Computed values

## Cu5MgO8 in P21/c
r²SCAN results
E_form: -0.97 eV atom⁻¹